{"compound": "CaI2", "space_group": "P42/mnm", "method": "r2SCAN+rVV10", "V/N [Å^3/atom]": 41.8}
{"compound": "ordered Bi2Te0.5S2.5", "space_group": "P-3m1, trigonal", "method": "r2SCAN+rVV10", "D_calc [g/cc]": 6.78, "formation energy with respect to competing phases [meV/atom]": 144, "cohesive energy [eV atom⁻¹]": 3.09}
{"compound": "RhCo3Si2", "space_group": "P4/mmm, tetragonal", "method": "DFT-r2SCAN", "site magnetic moment (max.) [μB]": 2.01, "μ0M [T]": 0.74, "magnitude of the spin polarisation of the Fermi-level density of states [%]": 36, "energy gain of the FM state over the most stable alternative spin configuration [meV per magnetic atom]": 23}
{"compound": "In2CdGeAs4", "space_group": "I-42m, tetragonal", "system": "(102) face", "method": "r2SCAN+rVV10", "ionization energy [eV]": 5.08}
{"compound": "MnPdZn", "space_group": "P4/mmm", "method": "DFT-r2SCAN", "V/N [Å^3/atom]": 14.3}
{"compound": "PbTcNa2", "space_group": "P4/nmm, tetragonal", "method": "DFT-r2SCAN", "net magnetization [Bohr magnetons per atom]": 0.00}
{"compound": "IrSbTe4", "space_group": "P1, triclinic", "method": "r2SCAN+rVV10", "V/N [Å^3/atom]": 28.4}
{"compound": "vanadium beryllide", "space_group": "I4/mmm, tetragonal", "method": "DFT-r2SCAN", "site magnetic moment (max.) [μB]": 0.81, "μ0M [T]": 0.00, "magnitude of the spin polarisation of the Fermi-level density of states [%]": 0.00, "energy gain of the FM state over the most stable alternative spin configuration [meV per magnetic atom]": -18}
{"compound": "3R-cuprous aluminate", "method": "r2SCAN+rVV10", "computed smallest direct band-gap energy Eg,dir [eV]": 2.82}
{"compound": "Tc8Mn3Cu3Ca2O24", "space_group": "Pmmm, orthorhombic", "method": "r2SCAN+U", "formation energy per atom [eV atom⁻¹]": -1.84}
{"compound": "Sr2N2Se", "space_group": "I41/amd, tetragonal", "method": "DFT-r2SCAN", "B0 [GPa]": 54}
{"compound": "As9F", "space_group": "P3, trigonal", "method": "r2SCAN+rVV10", "formation energy per atom [eV atom⁻¹]": -0.22}